With r2SCAN+rVV10, we obtain for a surface In atom (bonded to 5 O, and to O of the adsorbate; 1.2 Å below the adsorbate-free surface's top heavy atom) beside the adsorbed product of the step O-ZrCl3* + H2O → O-ZrCl2(OH)* + HCl (earlier: ZrCl4 binds at O-H and loses Cl as HCl) on amorphous InGaZnO4 with 6.9 OH per nm² (coverage 0.86 per nm²) (remark: one small patch, and a learned potential made the glass; the surface is metastable, as it has a lower form; the product may have lower forms) a shortest bond length In-O of 2.07 Å, a longest bond length In-O of 2.31 Å and a bond length In-O (to the adsorbate) of 2.19 Å.